Calculated properties

Sc5BN6 [P3m1, no. 156] by HSEsol => calculated band gap 2.58 eV
1T-PtSe2 [P-3m1], -1.5% biaxial strain in the (0001) plane by LDA+SOC => DOS within ~0.2 eV of EF 0.259 states/eV per atom
Zn4ScNaN4 [P2/m, no. 10] by PBEsol => lowest optical-branch frequency at the BZ center (negative for an imaginary mode) -78.49 cm^-1
ScInN2 [C2/m] by PBE (remark: doubtful) => average electron effective mass 0.18 m0